silver lead bromide (AgPb$_{2}$Br$_{5}$) in C2/c, no. 15, under 2 GPa pressure by TASK -> theoretical smallest direct gap 3.004 eV
VZnGa2 in P4/mmm by DFT (PBEsol) -> Drude plasma energy (in the basal plane) 4.497 eV, Drude plasma energy (along c) 5.164 eV, resistivity times mean free path, ρλ (mean over directions) 10.27 10⁻¹⁶ Ω m², resistivity times mean free path, ρλ (in the basal plane) 11.88 10⁻¹⁶ Ω m², resistivity times mean free path, ρλ (along c) 8.084 10⁻¹⁶ Ω m², Poisson's ratio (Hill average) 0.304
intermetallic PtAl$_{6}$ in C2/m, no. 12 by r2SCAN+SOC -> theoretical band gap 0.00 eV
intermetallic Au$_{3}$Cu in P4/mmm, no. 123 by hybrid DFT (HSE06) (remark: doubtful: it includes the strain energy of another functional's geometry) -> formation energy -0.04 eV/atom; vs expt.: Au3Cu (phase not stated): formation enthalpy -16.1 kJ/mol (298 K)
Mg3Sc2Rh in P4/mmm by MACE-MPA-0 (machine-learned potential) -> elastic constant C44 35.42 GPa, Poisson's ratio (Hill average) 0.302, longitudinal speed of sound in a polycrystal 4.940 km/s, transverse speed of sound in a polycrystal 2.628 km/s, elastic Debye temperature 315.5 K
intermetallic BaPdGa in P4/nmm, no. 129 by hybrid DFT (HSE06) -> theoretical band gap 0.00 eV
potassium yttrium bismuth sulfide (K$_{2}$YBiS$_{4}$) in P2/m, no. 10 by hybrid DFT (HSE06) -> volume 26.6 Å³/atom
In2Al2PSb3 in P3m1, on the lattice of In2Al2PAs3 by hybrid DFT (HSE06) -> theoretical band gap 0.00 eV
GeNSc$_{2}$Ti in P4/mmm, no. 123 by PET-OMat-S (machine-learned potential) -> formation energy -1.10 eV/atom
Nb5In in P4/mmm by DFT (r2SCAN) (remark: without LO-TO splitting) -> highest zone-center phonon frequency 220 cm-1
CuYSe2 in P3m1 by DFT (r2SCAN) -> formation energy -1.15 eV/atom
intermetallic SrPdAu$_{4}$ in P-6m2, no. 187 by hybrid DFT (HSE06) -> bulk modulus 102 GPa